DFT results

[r2SCAN+rVV10] otherwise clean GaN(10-10) surface, reaction GaCl2* → GaCl* + Cl* (decomposition of an adsorbed fragment; the group's Cl moves to a surface N atom that is two bonds from its site, and its Ga atom bonds to a surface Ga atom that is three or more bonds from its site) at two bonded surface atoms (Ga-H and N-GaCl2), lateral cell area of 1.32 nm² (remark: the surface rearranged as it relaxed): Cl-N distance at the transition state (a bond that the reaction forms) = 2.02 Å, Ga-Ga distance at the transition state (a bond that the reaction forms) = 2.48 Å, Ga-Cl distance at the transition state (a bond that the reaction breaks) = 2.76 Å, lower bound on the transition state's imaginary frequency = 567 cm-1